First-principles data

Within HSE06 + one-dimensional multiphonon theory, a substitutional lanthanum impurity at the hafnium site neighboring an interstitial copper atom in monoclinic hafnium dioxide (μ$_{tot}$(q = 0) = 0 μB, μ$_{tot}$(q = -1) = 1 μB, q = 0 in a metastable atomic configuration) (remark: one charge is never the lowest (negative U); from an extrapolated curve; near or past the s-wave limit, so it only shows fast capture; such values missed their lab check badly, and real capture can be far faster) is found to have a σ$_n$ (direct multiphonon, 450 K, q = 0) of 9.8e-15 cm².

Within RPBE//r2SCAN+rVV10, the etch step (*Si)2(*SiBr)SiBr + F2(g) → (*Si)2SiBrF + *SiBrF (F2 breaking the Si-Si dimer bond) on Si(100)-(2×1), with one Br on each dimer atom (1.18 nm² cell) (remark: not checked against measurements) is found to have an E$_{ads}$ = E(surface + reactant) − E(surface) − E(reactant) of 0.00 eV, an energy change on forming the product from the separated reactants of -5.01 eV and a net energy change from non-interacting reactants to product at the preferred site among those tested of -5.02 eV.

Ru on Ti's site in tetragonal SrTiO3 (I4/mcm) (charge 0, spin 1, about C1 symmetry, nucleus: O with 1 Ti at 1.92 Å, 1 Ru at 1.99 Å and 2 Sr at 2.66 Å, 1.99 Å from the atom with the most spin) was studied in DD-PBE0 on HSE06 geometries (remark: some of the distortion may be the host's own), where its ¹⁷O hyperfine coupling (A$_{xx}$ + A$_{yy}$ + A$_{zz}$)/3 equals -0.15 MHz, its anisotropic ¹⁷O hyperfine coupling constant b (A∥ = a + 2b) equals -3.46 MHz, its ¹⁷O NQCC equals -4.05 MHz and its net unpaired spin inside the atomic Voronoi polyhedron equals 0.038 electrons.

Within finite-field PBEsol, those unreacted N-H bonds that were held in place (10 per cell) around the step N-H* + HfI4 → N-HfI3* + HI on β-Si$_3$N$_4$(0001) with NH$_2$ and NH coverages of 6.0 and 6.0 nm⁻² (cell area 1.5 nm²) (remark: not checked against measurements; each bond is taken as a local mode) is found to have a ΣI_IR of their stretches (before the step, E ∥ surface normal) of 133 km/mol.

Within HSE06-D3(BJ)//r2SCAN+rVV10, the reaction WF6 → WF5* + F* (dissociative adsorption) on bare siloxane-terminated α-quartz SiO$_2$(0001) (1.44 nm² supercell) (remark: not checked against measurements) is found to have an E(pre-reaction complex) − E(surface) − E(gas-phase reactant) of -0.33 eV and a ΔE from isolated reactants to the product in its lowest-energy configuration found of 1.27 eV.

Within DD-RSH-CAM, a substitutional silicon impurity at the indium site in ordered In$_{0.5}$Al$_{0.5}$P (P$\bar{4}$m2) (remark: this charge state isn't settled) is found to have a minimum Si–P interatomic distance in charge state +1 of 2.30 Å, an off-center distance of the Si dopant, charge state +1 of 0.03 Å, a minimum Si–P interatomic distance in charge state 0 of 2.30 Å and an off-center distance of the Si dopant, charge state 0 of 0.01 Å.

Within rev-vdW-DF2//r2SCAN+rVV10, MeOH adsorbed on fluorinated bixbyite In2O3(111), with 10.1 F per nm² (not dissociated, surface concentration 0.56E14 cm-2) (remark: not checked against measurements; one of several forms of this termination) is found to have an E$_{ad}$ (negative values indicate attraction to the surface) of -1.20 eV.

A C atom (bonded to H, 2 C and Ru; C-C 1.41 to 1.43 Å, C-Ru 2.27 Å; one of 5 alike) of intact adsorbed RuCp2 on clean Rh(111) surface (at a coverage of 1.01/nm²) was studied in r2SCAN+rVV10 (remark: partly dissociated, with a bond stretched by over 18%; at best metastable, as a reacted form is lower), where its length of the C–H bond equals 1.08 Å and its height above the topmost non-hydrogen atom of the adsorbate-free surface equals 3.3 Å.

the aqueous cleavage of the Si-C bond of SiF$_3$-CH$_2$F (a cluster model of a low-k film, as made or after a plasma) by acid hydrolysis with H$_3$O⁺ (explicit solvation by 3 further H2O, 1 mol dm⁻³ etchant, by an associative mechanism) was studied in r2SCAN-D4/SMD//B3LYP-D4 (remark: this method missed its lab check; probably too high, as the hydronium must stay beside the bond), where its ΔG(separated reactants → reactant complex) at 25 °C equals 33.5 kJ/mol, its free energy of intermediate 1 (adduct) at 25 °C with respect to the separated reactants equals 39.5 kJ/mol, its G(TS2, 2 H transfers) − G(separated reactants) at 25 °C equals 42.1 kJ/mol, its G(INT2, adduct) − G(separated reactants) at 25 °C equals 43.6 kJ/mol, its Gibbs energy of the third transition state relative to the separated reactants (Si-O forms, Si-C breaks and H transfer, 25 °C) equals 147.5 kJ/mol and its G$_{rel}$ of the product complex (25 °C, reference: infinitely separated reactants) equals -73.7 kJ/mol.

Within PBEsol on r2SCAN+rVV10 geometries, a Pca2_1 Hf$_{0.5}$Zr$_{0.5}$O$_2$(111) ferroelectric capacitor with Ir(111) electrodes under short-circuit boundary conditions (6 cation planes thick, ordered alloy, fcc Ir strained to fit the film, abrupt single-domain model, polarization counted from cubic fluorite, with 1/2 O removed for each outermost cation at its top interface, polarized away from the top interface) (remark: the same calculation in HSE06 missed its lab check) is found to have an electron Schottky barrier height with polarization pointing away from the interface of 1.70 eV, an electron SBH at the interface on the head side of the polarization vector of 1.95 eV, a p-type SBH (polarization away from the interface) of 2.30 eV and an E$_F$ − E$_V$ at the interface that the polarisation points towards of 2.05 eV.

A substitutional barium impurity at the cadmium site in zinc blende cadmium(II) sulfide was studied in r2SCAN, where its Bader charge of the Ba atom in charge state 0 equals 1.45 e.

Cr on Hf's site in HfZrO4 (Pc) (polar orthorhombic phase, Hf and Zr in alternate (001) planes, charge 0, spin 1, about C1 symmetry, nucleus: Cr with 6 O at 1.79 to 2.15 Å, part of the defect and with the most spin) was studied in r2SCAN on HSE06 geometries (remark: transition-metal guests' couplings missed their lab check; the orbital term is left out, and may be large; in a test radical the isotropic part was over 25% off the all-electron value), where its axial part (A∥ − A$_{iso}$)/2 of the ⁵³Cr hyperfine tensor equals -10.7 MHz.

Within r2SCAN+rVV10, the etch step (*C)2(*CH)CH + H2O(g) → (*C)(*CH)CH(OH) + *CH (H2O breaking the C-C back bond) on diamond(100)-(2×1) with each dimer atom capped by one H (1.01 nm² surface cell) (remark: charges from the smooth valence density) is found to have a Bader effective charge of the reacting O atom at the reaction's saddle point of -1.10 e and a Bader effective charge of the reacting H atom at the reaction's saddle point of 0.07 e.

The etch step (*Ge)2(*GeF)GeF + H2O(g) → (*Ge)2(*GeF)Ge(OH) + HF(g) (H2O replacing F) on Ge(100)-(2×1), with one F on each dimer atom (1.28 nm² cell) was studied in transition-state theory on RPBE//r2SCAN+rVV10 (remark: r2SCAN+rVV10 missed its lab check on barriers), where its log10 of the reaction rate per free site in s⁻¹ from the gas phase at 1 Torr and 25 °C equals -7.9, its log10 of the reaction rate per free site in s⁻¹ from the gas phase at 1 Torr and 250 °C equals -3.7, its log10 of the reaction rate per free site in s⁻¹ from the gas phase at 1 Torr and 600 °C equals -1.4 and its log₁₀[k(25 °C)/s⁻¹] for reaction from the adsorbed complex equals 0.4.

Within ωB97M(2) with measured sublimation enthalpies, the reaction Ir(cod)Cp(g) + 67/4 O2(g) → Ir(s) + 12 CO2(g) + CO(g) + 17/2 H2O(g) (cod: 1,5-cyclooctadiene) (remark: the same calculation in ωB97M-V missed its lab check) is found to have a change in enthalpy on reaction, ΔH, at 298 K of -71.49 eV.